Ag1 Ba2 Cd3 [R-3m]; DFT-PBEsol; D(E) averaged from about 0.2 eV below to about 0.2 eV above E_F 0.880 states/eV per atom; modulus of rigidity (Hill average) 12.77 GPa; isotropic Young's modulus in the Voigt–Reuss–Hill (VRH) scheme 34.35 GPa; second-order elastic constant C11 50.00 GPa; second-order elastic constant C12 28.96 GPa; second-order elastic constant C13 30.04 GPa
Pb3ZnS3Te [R3m]; PBEsol+U; volume 27.4 Å3/atom
double perovskite Sr2AlTaO6, -2.4% strain applied along the [001] axis; BEEF-vdW (remark: without LO-TO splitting); highest-frequency Γ mode without LO–TO splitting 849 cm⁻¹
Cu2 Ge1 Hg1 S1 Se3 [Cm]; DFT-PBEsol; bulk modulus B_0 69 GPa